Calculated properties

compound  space group  system  functional  nearest C–Si separation [angstrom]  nearest C–Pd separation [angstrom]  C offset from the closest perfect-lattice Si position (a vacancy) [angstrom]
Pd2Si  P-62m  C migration by the interstitial mechanism, at the highest saddle for diffusion along [001], C next to 1 Si and 4 Pd, host Si displaced off the lattice sites  r2SCAN meta-GGA  1.76  2.03  1.21